Calculated properties

Crystal; System; Functional; Remark; Result
(110) surface of tantalum carrying 4.9 Cl per nm² on the terrace; etch step *TaCl3 + *Cl → TaCl4(g) (the Ta is an adatom, and takes Cl from the terrace), 1.23 nm² surface cell; transition-state theory on RPBE//r²SCAN+rVV10; "not checked against measurements; a higher saddle may lie on the way; the products lie above the transition state"; "log10 k for crossing the barrier at 25 °C (k in s⁻¹) 4.6; log10 k for crossing the barrier at 250 °C (k in s⁻¹) 8.0; log10 k for crossing the barrier at 600 °C (k in s⁻¹) 9.8"
BaTiO3 (perovskite, 8 f.u. cell, 6 Hf in place of Ti); one quasi-random cell, stress-free, space group Pmc21, pseudocubic axes a ≤ b ≤ c; DFT (LDA); "not checked against measurements; its symmetry isn't settled"; "lattice parameter along the a axis 4.072 angstrom; unit-cell dimension b 4.080 angstrom; lattice parameter c 4.110 angstrom; V/Z 68.29 Å³; average cation–anion–cation bond angle between linked octahedra 175.1 degrees"
B adatom overlayer on Ni(111); surface cell area 0.85 nm²; RPBE//rev-vdW-DF2; "not checked against measurements; lies above a mixture of thinner and denser layers in rev-vdW-DF2"; "average formation energy per adsorbate at a coverage of 16.5 nm⁻², relative to gas-phase BH3 and H2 -0.85 eV; average formation energy per adsorbate at a coverage of 18.9 nm⁻², relative to gas-phase BH3 and H2 -0.86 eV"
aqueous cleavage of the Sn-O bond of Sn(OH)3-OZn(OH)(H2O)2 (a cluster model of an oxide of In, Ga, Zn or Sn, such as IGZO or ITO) by H2O2 (keeping its O-O bond); 3 additional explicit H₂O, etchant at 1 mol L⁻¹, path starting with binding of the new group at the metal center; LC-ωPBE-D3(BJ)/SMD//B3LYP-D4; "this method missed its lab check; the change with temperature is unreliable; another path, with a much lower barrier, may be taken instead; the metal has fewer neighbors than in many solids, so may react far more easily than its film; the metal may hold too few waters; ωB97M-V's barriers on metals are below measured ones; forms with a further bridge, which can be much lower, were left out"; log10 of the reaction rate per bond in 1/s from the Eyring equation at 80 °C with 1 M etchant 4.7